Calculated properties

[r²SCAN] alpha-Al2O3 (R-3c), Na on Al's site, charge -2, C3 symmetry, atom: the defect's Na, with 6 O as neighbours: on-site force constant along the stiffest axis (all other atoms fixed) = 15.4 eV/Å², on-site force constant along the intermediate principal axis (all other atoms fixed) = 15.3 eV/Å², smallest eigenvalue of the on-site force-constant matrix with all other atoms held fixed = 10.0 eV/Å²
[transition-state theory on ωB97M-V//PBE0-D3(BJ)] gas-phase reaction Rh(OAc)3 + H2 → RhH(OAc)2 + AcOH (remark: not checked against measurements; oxidative addition wasn't searched): decadic logarithm of the rate per molecule (s⁻¹) at T = 200 °C with 100 Pa of the co-reactant = -2.5, decadic logarithm of the rate per molecule (s⁻¹) at T = 300 °C with 100 Pa of the co-reactant = -1.1, decadic logarithm of the rate per molecule (s⁻¹) at T = 400 °C with 100 Pa of the co-reactant = -0.1
[r²SCAN] ruthenium (No. 194), fully relaxed (0001)[2-1-10] shear deformation (remark: past the first instability in r2SCAN): stored elastic energy under 10.5% shear deformation = 84.6 meV atom⁻¹, stored elastic energy under 14% shear deformation = 139.0 meV atom⁻¹, stored elastic energy under 15.9% shear deformation = 169.9 meV atom⁻¹, stored elastic energy under 17.5% shear deformation = 196.6 meV atom⁻¹, stored elastic energy under 18.4% shear deformation = 210.8 meV atom⁻¹, stored elastic energy under 19.2% shear deformation = 224.7 meV atom⁻¹
[GGA-PBEsol] HfO2(-111) (monoclinic, hydroxylated, terminal OH 2.3/nm², bridging OH 2.3/nm²), band of the O-H stretch of hydrogen-bonded OH bonded to two Hf (one mode per cell) at the reacting site after the step O-H* + SiH3(NSi2H6) → O-SiH3* + disilazane, 1.3 nm² supercell (remark: such values missed their lab check in r2SCAN+rVV10; the product may have lower forms): harmonic frequency = 2793 cm^-1
[GGA-PBEsol] α-cristobalite SiO2(101) slab bearing 4.9 single silanols (≡Si-OH) per square nanometer of surface, band of the O-H stretch of hydrogen-bonded OH bonded to Si (one mode per cell) at the reacting site after the step O-HfCl3* + MeNH2 → O-HfCl2(NHMe)* + HCl (earlier: HfCl4 binds at O-H and loses Cl as HCl), 1.6 nm² supercell (remark: not checked against measurements; another conformer than in r2SCAN+rVV10; the product may have lower forms): per-cell infrared absorption intensity for light polarized normal to the surface = 420 km/mol
[r²SCAN] Sb at the coincidence interface of Cu(111) with Ru(0001), one solute atom per 0.72 nm², matched at 13:12 surface cells, rotated by 16.1°, Ru strained by -2.7% and -2.7% (remark: this method missed its lab check; an idealized interface, with no sites tried inside the Ru; the conductor would break within itself first): Rice-Wang change in cleavage work per impurity atom (negative when embrittling), impurity left on the Cu side of the cleaved interface = -1.46 eV, change in work of separation per area for cleavage that leaves the solute on copper = -0.33 J/m^2
[r²SCAN+rVV10] a single Au adatom on Ir(111) under 3% of biaxial tension (remark: the program warned about an electronic state): shortest adatom–Ir bond length at the saddle point of the hop with the lowest activation energy = 2.60 Å, adatom z coordinate at the saddle point of the easiest hop, with the clean surface's topmost atom at z = 0 = 2.15 Å, Bader charge at the saddle point for the most favorable hop = -0.08 e, size of the adatom's Hirshfeld spin moment at the activated state of the easiest hop = 0.00 μ_B
[r²SCAN+rVV10] Pca2₁ Hf0.5Zr0.5O2 with 6.25% Sn on the cation sites, (001) growth plane, -2% biaxial strain, disorder represented by a single quasi-random Hf15Zr15Sn2O64 supercell: average length of bonds to Sn = 2.107 Å
[ωB97X-D3(BJ)] gaseous NiHBr(CO)3: magnitude of the dipole moment = 4.01 D
[PBEsol on HSE06 geometries] aluminum nitride, S_N–Ti_Al center, charge 0, spin 1, about C3v symmetry, nucleus: Al with 3 N at 1.85 to 1.87 Å and 1 S at 2.20 Å, 3.76 Å from the atom with the most spin, mean of 3 alike: ²⁷Al nuclear quadrupole coupling constant (NQCC) = 9.12 MHz, net unpaired spin inside the atomic Voronoi polyhedron = 0.018 electrons
[r²SCAN + Landauer transport] Sc in bcc Mo (at the Σ3 (110) twist GB), solute in place of Mo, solute density per area 1.19 nm⁻² (remark: this method missed its lab check on pure metals' clean boundaries; the solute hardly binds there; the solute's site lies off the boundary plane; the solute changed the boundary's structure; may not be converged): added area-specific resistance vs. the undoped boundary = 0.115 fΩ m², areal resistance = 0.875 fΩ m², mean electron reflection probability = 50.3 %, Landauer conductance per unit cross-sectional area = 0.5750 ×10¹⁵ S/m²
[ωB97M-V//PBE0-D3(BJ)] the gas-phase reaction [Zn(CF3)2]2 → 2 Zn(CF3)2 (remark: not checked against measurements; the dimer is a loose pair): Gibbs energy change on reaction at 298 K and 1 bar = 1 kJ/mol
[r²SCAN] a Si vacancy near the interface of SiO2 on the polar faces of 4H-SiC (model 3), 0.6 Å into the 4H-SiC from interface 1, the Si face, (0001), of 4H-SiC against SiO2, at a site bonded to 3 C + 1 O (remark: one site in one model; includes a wider rearrangement of the stack; the same calculation in HSE06 missed its lab check): thermodynamic charge-state transition energy (-2/-3) measured from the valence band top of 4H-SiC = 2.59 eV
[transition-state theory on HSE06-D3(BJ)//r²SCAN+rVV10 with a ωB97M-V cluster correction] Si0.5Ge0.5(100)-(2×1), with one Cl on each dimer atom, etch step (*Si)GeCl3 + Cl(g) → *Si• + GeCl4(g) (Cl• breaking the last Ge-Si back bond, from the Ge side; once the site has reacted with 2 Cl2), at a site where one Ge atom starts bonded to Cl at 2.17, Cl at 2.17, Cl at 2.17, Si at 2.52 Å, 1.22 nm² cell (remark: r2SCAN+rVV10 missed its lab check on barriers; includes the strain of a crowded layer; one random arrangement of the alloy; semilocal DFT tends to lower or remove radicals' barriers; without the halogen atom's spin-orbit coupling): log10 of the rate per empty site in s⁻¹ for gas-phase reactant at 1 Torr crossing the barrier at 25 °C = -1.9, log10 of the rate per empty site in s⁻¹ for gas-phase reactant at 1 Torr crossing the barrier at 250 °C = 0.7, log10 of the rate per empty site in s⁻¹ for gas-phase reactant at 1 Torr crossing the barrier at 600 °C = 2.1
[HSE06 ΔSCF] HfO2/SiO2 gate stack on Si0.75Ge0.25(001) biaxially strained to Si, Si atom (bonded to 1 H at 1.46 Å and 3 O at 1.63 Å; bonded to the added H; 2.1 Å into the amorphous SiO2 from the Si0.75Ge0.25/SiO2 interface at the channel's lower face) at interstitial H (charge -1; 2.0 Å into the amorphous SiO2 from the Si0.75Ge0.25/SiO2 interface at the channel's lower face) in a stack (remark: atoms' shifts narrowly missed their lab check; one small model of the interface; the alloy is an ordered stand-in; atoms move off their sites; the frozen core made Si's shifts 12% too large in test molecules): Si 2p BE shift vs. the same atom without the defect = -1.51 eV
[RPBE on r²SCAN geometries] substitutional rhenium on an tantalum site in a-Ta40W35Si25, mean of the per-site values (remark: not checked against measurements; a learned potential made the glass; only 2 sites gave a value): site-substitution energy against elemental bulk Re and Ta = 0.35 eV